DFT results

compound; symmetry; case; functional; remark; result
beta-Ga2O3; C2/m; Sc on Ga's site, octahedral Ga site, neutral, 1e20 defects/cm³, axes b < c < a; r²SCAN + T-matrix and Boltzmann transport; this method missed its lab check; "lattice thermal conductivity at 300 K (along a) 14.0 W/(m K); lattice thermal conductivity at 300 K (along b) 22.6 W/(m K); lattice thermal conductivity at 300 K (perpendicular to a and b) 18.0 W/(m K)"
acetylacetone (enol) adsorbed on α-quartz SiO2(0001) with 9.7 geminal silanols per nm²; -; molecular adsorption, coverage 0.70 nm⁻²; r²SCAN+rVV10; -; "net Bader charge on the adsorbate 0.05 e; vacuum level shift on adsorption -0.68 eV"
Cu; Fm-3m, #225; unsupported 0.76-nm-thick nanosheet with (110) faces, made, 6-atomic-layer slab, ordered O adsorption on the top side at a coverage of 5.5 × 10¹⁴ atoms/cm², conduction along [001] at 300 K; r2SCAN; not checked against measurements; "ballistic conductance per width 6.30 G₀/nm; ballistic conductance per cross-sectional area 0.643 ×10¹⁵ S/m²; ratio to the bulk's ballistic conductance per area 0.581; ratio to the bulk's conductivity (at the same constant relaxation time) 0.284; ratio to the clean film's ballistic conductance (along the same crystal direction) 0.612"
Cu at the Rh(111)/TiN(111) coincidence interface with Ti-terminated TiN; -; areal solute density 1/1.00 nm⁻², commensurate 16:13 surface cells, θ = 13.9°, ε(TiN) = -0.4%, -0.4%; RPBE; "not checked against measurements; an idealized interface, with no sites tried inside the TiN"; segregation energy from a substitutional site in bulk Rh (negative if bound) (most stable site) -0.17 eV
2×1-reconstructed clean Si(001); -; "reaction SiHCl(g) → SiHCl* (addition to dangling bonds; the Si atom bridges the two sites) at neighbouring atoms of two dimers in one row (bare Si and bare Si), surface supercell of 2.36 nm²"; RPBE//r²SCAN+rVV10; "not checked against measurements; a state with two lone dangling bonds may have a lower, spin-polarized form"; reaction energy (from the separated reactants to the product) -2.33 eV
glassy InGaZnO4; -; "O atom (bonded to 1 In, 1 Ga and 1 Zn; 1.87 Å from the defect) at interstitial H (charge -1; as a hydroxyl; nearest metals Ga at 2.4 Å, In at 2.6 Å, Ga at 2.7 Å, Zn at 2.8 Å and In at 3.3 Å)"; r2SCAN; "such values missed their lab check; a learned potential made the glass; it may ionize in a larger cell; metals trap two of the electrons, and in HSE06 such forms are almost never as stable as charge +1"; "quadrupole coupling C_Q of ¹⁷O 3.94 MHz; field-gradient asymmetry η 0.80"
AlBr3⁻/AlBr3(thf) DEA channel (gas phase, intact THF as the neutral fragment); -; thf: tetrahydrofuran; PBE0-D3(BJ)//ωB97X-D3(BJ); not checked against measurements; thermochemical threshold energy at 0 K -0.11 eV
reaction Al(CH3CH(CH2)CH3)2(CH3)* → Al(CH3CH(CH2)CH3)2* + CH3* on Al-terminated Al3Ta(110); -; -; harmonic transition-state theory on optB88-vdW//rev-vdW-DF2; "the same calculation in rev-vdW-DF2 missed its lab check on barriers; a bond is so stretched that an adsorbate may be little more than its pieces"; "log10 of the forward rate constant in s⁻¹ (200 °C) 7.6; log10 of the forward rate constant in s⁻¹ (300 °C) 8.5; log10 of the forward rate constant in s⁻¹ (400 °C) 9.2"